Calculated properties

Formula & Space group & Theory & Result \\
\hline
Sr2ScSnO6 & Fm-3m & DFT-r2SCAN & O magnetic moment 0.17 μB \\
GaCaBa & #129 & DFT-r2SCAN & Ba magnetic moment 0.06 μB; Ca magnetic moment 0.08 μB; Ga magnetic moment 0.33 μB \\
Th3Ce2O9 & #119 & r2SCAN+U & Ce magnetic moment 0.88 μB \\
MnBi2F12 & #1 & r2SCAN+U & Mn magnetic moment 2.44 μB \\
Al20Cr2La & #227 & DFT-r2SCAN & Cr magnetic moment 1.76 μB \\
CeCm(PO4)2 & I-4m2 & r2SCAN+U & Ce magnetic moment -0.95 μB; μCm 6.50 μB \\
TiCr7O12 & #1 & r2SCAN+U & Ti magnetic moment -0.62 μB \\
PaCe2Tl3S6 & #12 & r2SCAN+rVV10 & Ce magnetic moment 1.11 μB; Pa magnetic moment 1.12 μB \\
MnRb3Br7 & #127 & r2SCAN+U+rVV10 & Mn magnetic moment 3.57 μB \\
MnCe2Li3Se6 & #12 & DFT-r2SCAN & Ce magnetic moment 0.63 μB; Mn magnetic moment 4.46 μB \\
C22H16Cl2CuN8O8 & #2 & r2SCAN+rVV10 & Cu magnetic moment 0.65 μB \\
Ru6CoV5 & #65 & DFT-r2SCAN & Co magnetic moment 2.12 μB \\
MnZn2Br8 & #12 & r2SCAN+U+rVV10 & Mn magnetic moment 3.86 μB \\
Zr3Co8Pt & R3m & DFT-r2SCAN & Pt magnetic moment 0.15 μB \\
KPuSn2Cl8 & P-1 & r2SCAN+rVV10 & Pu magnetic moment 4.72 μB \\
Fe4MgY & #216 & DFT-r2SCAN & Y magnetic moment -0.39 μB; Mg magnetic moment -0.19 μB; Fe magnetic moment 2.68 μB \\
C14H11EuN2O11 & #2 & r2SCAN+rVV10 & Eu magnetic moment 5.98 μB \\
Cr8FeCo2CuS16 & #160 & DFT-r2SCAN & Cu magnetic moment -0.09 μB; Fe magnetic moment -3.46 μB \\
NpCs2F8 & #139 & r2SCAN+U & Np magnetic moment 0.96 μB \\
AmKSiSe4 & #4 & r2SCAN+rVV10 & Am magnetic moment 6.01 μB \\
HfTi2GaC & P4/mmm & DFT-r2SCAN & Hf magnetic moment 0.05 μB; Ti magnetic moment 0.24 μB; Ga magnetic moment -0.03 μB; C magnetic moment -0.03 μB \\
RuIr3Cu2B3 & Amm2 & DFT-r2SCAN & Ru magnetic moment 0.09 μB \\
TlMnTc2O8 & C2/m & DFT-r2SCAN & Mn magnetic moment 3.84 μB; Tc magnetic moment -0.11 μB \\
RuMn3Ti4 & #47 & DFT-r2SCAN & Ru magnetic moment 0.19 μB \\
WCo3Ni4 & I4/mmm & DFT-r2SCAN & Ni magnetic moment 0.51 μB \\
Ga4NiTi5 & #123 & DFT-r2SCAN & Ni magnetic moment 0.44 μB \\
Tl2ReF7 & C2/c & DFT-r2SCAN & Re magnetic moment 0.97 μB \\
C10H14CrN2NaO8 & #15 & r2SCAN+rVV10 & Cr magnetic moment 2.40 μB \\
IrIn3Na3O8 & #166 & DFT-r2SCAN & Ir magnetic moment 0.51 μB \\
ZnBa4 & #221 & DFT-r2SCAN & Zn magnetic moment 0.21 μB \\
KPuO11N3 & #15 & r2SCAN+U & Pu magnetic moment 1.63 μB \\
PtCo2Nb & #123 & DFT-r2SCAN & Nb magnetic moment -0.35 μB; Co magnetic moment 0.83 μB \\